Calculated properties

Compound & Space group & Case & Method & Remark & Substitution energy [eV] \\
\hline
Ba$_{3}$Ti$_{2}$O$_{6}$ & #139 & Sn replacing Ti, 1 in 6 & r²SCAN+SOC & doubtful: it includes the strain energy of another functional's geometry & 3.36 \\
Ti$_{3}$Cu$_{2}$Al & #123 & Co replacing Cu, 1 in 8 & PBEsol & - & -0.37 \\
XA-type Fe$_{2}$CoSi & - & Ni replacing Co, 1 in 8 & HSE06 & doubtful: it includes the strain energy of another functional's geometry & -1.08 \\
Ti$_{6}$Ni$_{7}$Al$_{16}$ & #225 & Co replacing Ni (site 1 of 2), 1 in 7 & HSE06 & - & 0.58 \\
mitrofanovite Pt$_{3}$Te$_{4}$ & - & I replacing Te (site 1 of 2), 1 in 16 & PBEsol & - & 0.40 \\
Mg$_{3}$ZnO$_{4}$ & #215 & N replacing O, 1 in 16 & r²SCAN+D3(BJ) & doubtful: it includes the strain energy of another functional's geometry & 5.99 \\
TiCoNi$_{2}$Al$_{4}$ & #123 & Mg replacing Ti, 1 in 4 & optB88-vdW & doubtful: it includes the strain energy of another functional's geometry & 1.11 \\
Sc$_{4}$Ru$_{2}$NiGa & #166 & Ti replacing Sc (next to 3 Ga, 1 Ni, 4 Ru and 6 Sc), 1 in 16 & r²SCAN+rVV10 & - & 0.07 \\
Zr$_{2}$TiS$_{3}$Se$_{3}$ & - & Sc replacing Zr (next to 3 S and 3 Se) in a sheet, 1 in 6 & r²SCAN+rVV10 & doubtful & 0.17 \\
Sc6O5 & C2/m & F substituting for O (site 3 of 3), 1 in 15 & r²SCAN+D3(BJ)-ATM & doubtful: it includes the strain energy of another functional's geometry & 2.21 \\
Ga$_{4}$As$_{3}$Sb & #8 & Se replacing Sb (site 2 of 2), 1 in 6 & MS-PBEl & doubtful: it includes the strain energy of another functional's geometry & -0.21 \\
Ta$_{6}$NbN$_{7}$ & #6 & Hf replacing Ta (site 2 of 3), 1 in 12 & PBEsol & - & -0.20 \\
wolframite-type scandium orthotantalate & #13 & Ce replacing Sc, 1 in 4 & PBEsol & - & 1.20 \\
tricopper silicide & #59 & Ni replacing Cu (site 1 of 2), 1 in 24 & r2SCAN & - & -0.51 \\
Rh$_{3}$Bi$_{2}$S$_{2}$ & #166 & Mn replacing Rh, 1 in 12 & PBEsol & - & 0.33 \\
Zr$_{5}$Si$_{3}$N & #193 & Mo replacing Zr (8-fold site), 1 in 20 & PBEsol & - & 0.23 \\
Ba2Nb5O9 & P4/mmm & Ra substituting for Ba, 1 in 4 & PBEsol & - & 0.45 \\
titanium monosulphide & #187 & Re replacing Ti, 1 in 18 & HSE06 & - & 4.26 \\
hexagonal Mn3Ge & P63/mmc & Sc substituting for Mn, 1 in 18 & HSE06 & doubtful: it includes the strain energy of another functional's geometry & 1.99 \\
WMo$_{3}$S$_{7}$Te & #6 & Nb replacing Mo (site 2 of 3), 1 in 12 & rVV10 & - & -0.54 \\
La$_{3}$Rh$_{9}$B$_{2}$Sb & #164 & Cl replacing B, 1 in 4 & AM05 & doubtful: it includes the strain energy of another functional's geometry & 2.41 \\
B1 cerium monoantimonide & - & Bi replacing Sb, 1 in 16 & r2SCAN & doubtful: it includes the strain energy of another functional's geometry & 0.44 \\
beryllium mercury zinc telluride (BeHgZn2Te4) & I-4 & cadmium incorporated on the zinc sublattice (Cd_{Zn}) (site 2 of 2), 1 in 10 & PET-OMat-S (machine-learned potential) & - & 0.01 \\
CdZn$_{2}$SSe$_{2}$ & #119 & P replacing Se, 1 in 10 & HSE06 & doubtful: it includes the strain energy of another functional's geometry & 2.30 \\